Computed values

formula	space group	system	theory	remark	result
tetragonal NbIr2Cu	No. 139	(100)-oriented surface, slab thickness = 3.9 Å	HSE	-	density of states N(E) averaged over approximately EF ± 0.2 eV 0.681 states/eV per atom
rhombohedral MgCrO3	No. 148	-	r²SCAN	-	magnetization M 0.40 Bohr magnetons per atom
LiRuO3	R-3c	Na substituting for Li, 1 in 8	HSE	doubtful: a missing or small moment may come from starting with too little spin, or none	density of states N(E) averaged over approximately EF ± 0.4 eV 0.407 states/eV per atom
rhombohedral CaY2ZrO6	No. 146	cadmium incorporated on the yttrium sublattice (site 2 of 2), site fraction 1/8	GGA-PBEsol	-	net spin magnetic moment per cell 0.998 Bohr magnetons; largest atomic spin magnetic moment 0.140 Bohr magnetons
orthorhombic Ti6CO2	No. 58	-	HISS	-	density of states N(E) averaged over approximately EF ± 0.4 eV 0.432 states/eV per atom
tetragonal BaCoSi	No. 129	neutral barium monovacancy, 24-atom supercell	PBEsol+DMFT	-	max. long-lived d moment (PM state) 0.092 Bohr magnetons; maximum instantaneous local moment of a d shell 1.353 Bohr magnetons
hexagonal Bi3Se3O	No. 176	-	GAM	doubtful: it includes the strain energy of another functional's geometry	heat of formation -0.39 eV per atom
MgLaZnIn	F-43m	(110) surface, 7.7 Å film	HSE	-	vacuum work function 3.78 eV
CaCuIn2	Cmcm	(010) surface, 5.3 Å film	HSE	-	theoretical band-gap energy 0.00 eV
tetragonal TaNbMoMn	No. 99	-	GGA-PBEsol	-	density of states N(E) averaged over approximately EF ± 0.2 eV 0.704 states/eV per atom; average Fermi velocity 4.574 10⁵ m/s; polycrystalline shear modulus in the Voigt-Reuss-Hill approximation 87.76 GPa; E_VRH 234.6 GPa; C11 412.3 GPa; C12 157.3 GPa
La5RuTe4	-	(001) slab, thickness t ≈ 10 Å (ordered-cell indices), Ti substitution at the outermost Ru sites	GGA-PBEsol	-	magnetization M 0.23 Bohr magnetons per atom
tetragonal Hf2Zr3NbN6	No. 99	-	r²SCAN	-	heat of formation -1.86 eV per atom